At the PBE level, Li2InGa2 (space group R-3m) (wavelength: 250, thickness: 10) shows a CIELAB chroma C*_ab of 1, a total solar absorptance of a smooth, flat surface of 26 %, a visible light transmission (VLT) at 10 nm film thickness of 13 %, a hyperbolic bandwidth of 0.00 eV and an absolute reflectance anisotropy between polarizations at 250 nm of 2 points.

At the r²SCAN level, HfZrH (space group Cmme) shows a ρ of 9.15 g/cm^3, an energy relative to the most stable decomposition products of 46 meV/atom, a cohesive energy (E_coh) of 5.07 eV/atom and a DOS(E_F) of 0.70 per eV per atom.

According to r²SCAN, Cs2Pb2Te3 (space group R32) has a calculated smallest direct gap of 1.17 eV.

At the r²SCAN+rVV10 with independent particles and HSE06's gap, where absorption reaches 1 per μm level, Rb3Sn2Br9 (space group P3m1) (remark: by direct transitions alone, 0.20 eV above the indirect gap) shows a photon energy at α = 1 × 10⁴ cm⁻¹ of 1.30 eV.

At the r²SCAN level, LiTlO2 (space group R-3m) shows a heat of formation of -1.2 eV/atom.

According to r²SCAN+D4, NOCl (space group Pnma) has a net spin moment of 0.0 Bohr magnetons per atom.

At the r²SCAN level, TiFe (space group Pm-3m) shows a ρ(300 K) for 8 nm × 8 nm wire from r2SCAN of 33.5 micro-ohm cm.

At the r²SCAN level, BaAuTl3 (space group I4mm) shows a net spin moment of 0.0 Bohr magnetons per atom.

At the r²SCAN level, Lu2Au2Sn (space group P4/mbm) shows a ρ of 12.85 g/cm^3, an energy relative to the most stable decomposition products of 41 meV/atom, a cohesive energy (E_coh) of 4.58 eV/atom and a DOS(E_F) of 0.31 per eV per atom.

According to r²SCAN+rVV10, Ag2ZnTeI2 (space group Imm2) has a cell volume per atom of 32 Å³/atom.

According to a calculation of effective masses (r²SCAN on HSE06's structure, without spin-orbit coupling), BaO (space group P63/mmc) has a smallest principal effective mass of holes of 1.299 m_e, a maximum eigenvalue of the hole effective-mass tensor of 1.574 m_e and a vertical energy spacing from the valence band edge to the next band below of 0.26 eV.

At the r²SCAN level, CsAg2VO4 (space group I-42m) shows a heat of formation of -1.6 eV/atom.

At the r²SCAN, of the electrons alone, at long wavelengths level, Li2Dy3O(BO3)3 (space group P1) shows an index of refraction (n) of 1.773 and a birefringence of 0.078.

At the r²SCAN+rVV10 level, TlBrF4 (space group I4/mcm) shows a ρ of 5.36 g/cm^3, an energy relative to the most stable decomposition products of 236 meV/atom and a cohesive energy (E_coh) of 2.58 eV/atom.

At the r²SCAN level, RaSr3 (space group Fm-3m) shows a cell volume per atom of 60 Å³/atom.

According to r²SCAN+rVV10, LiIn5Te8 (space group P-42m) (remark: without LO-TO splitting) has a highest Γ-point phonon frequency of 338 cm⁻¹.